Computed values

r2SCAN meta-GGA run on Cu2CoSnSe4 (I-42m), Bi substituting for Sn, 1 in 4 (remark: doubtful) finished: total spin moment m_s of the cell = 0.111 μ_B, largest local magnetic moment (spin contribution) = 2.298 μ_B
r2SCAN meta-GGA run on Ti4NbGa3 (I4/mcm), (100) surface, 10.1 Å film finished: density of states within about 0.2 eV of the Fermi energy = 0.606 states/eV per atom, spin polarisation near the Fermi level = 8.51 %, largest local magnetic moment (spin contribution) = 1.104 μ_B
PET-OMat-S (machine-learned potential) run on Y4CuSn8 (Pmm2), Sc substituting for Y (site 3 of 4), 1 in 8 finished: substitutional energy = 0.52 eV
HSE06 hybrid DFT run on Sr2CaCu2 (P4/mbm), neutral Cu vacancy, 30-atom cell, from the pure elements (remark: doubtful: it includes the strain energy of another functional's geometry) finished: energy of formation = 0.35 eV
DFT (PBEsol) run on Ag4Cu, film with its surfaces parallel to the (001) planes, ≈9-Å-thick layer, film plane {111} in the underlying cubic frame, outermost Ag exchanged for Li finished: ⟨d_NN⟩ = 2.567 Å, vertical height h between the lowest and highest atoms = 6.683 Å, substituent–host nearest-neighbor distance in the film = 2.522 Å
SOGGA run on V3AlC2 (P63/mmc), B substituting for C, 1 in 16 finished: substitutional energy = 0.44 eV
r²SCAN-L run on NiAs-type TiSe finished: density of states within about 0.4 eV of the Fermi energy = 0.731 states/eV per atom
MACE-MPA-0 (machine-learned potential) run on PdAg4Sn (No. 12) finished: volume per atom = 18.3 Å³/atom